interstitial oxygen in amorphous gallium zinc oxide (Ga:Zn = 2:1), at a site where it rests at charge 0 as a peroxide ion, with O bonded to Ga at 1.89 Å, Ga at 2.00 Å, Zn at 2.45 Å, and O bonded to Zn at 1.97 Å, Ga at 2.07 Å by DD-PBE0 (remark: a learned potential made the glass; not checked against measurements, and a related check on crystals missed; a single hole may be bound too weakly; one site in one model) → E$_c$ − ε(0/-) 1.59 eV
interstitial O in a-InGaZnO$_4$ at a reduced density of 5.53 g/cm³, at a site where it rests at charge 0 as a peroxide ion, with O bonded to Zn at 2.06 Å, Ga at 2.28 Å, In at 2.38 Å, and O bonded to Zn at 2.01 Å, In at 2.19 Å by HSE06 (relaxed in HSE06) (remark: a learned potential made the glass; not checked against measurements, and a related check on crystals missed; the RPA puts such levels lower in energy; one site in one model) → E$_c$ − ε(0/2-) 0.91 eV
O$_2$ interstitial in amorphous In-Zn oxide with a cation ratio of In:Zn = 2:1, at a void-side site where it stays a triplet O$_2$ at charge 0, held by an O–Zn bond of 2.45 Å and an O–In bond of 2.59 Å by HSE06 (remark: a learned potential made the glass; not checked against measurements, and a related check on crystals missed; one site in one model; includes a lasting rearrangement of the glass) → E$_c$ − ε(-/2-) -0.04 eV
ferroelectric LiNbO$_3$ (R3c), Mg$_{\mathrm{i}}$ by DD-RSH-CAM (remark: a lower state may be missing; the guest may have taken a host atom's site; this method missed its lab check) → E$_c$ − ε(2+/+) 0.94 eV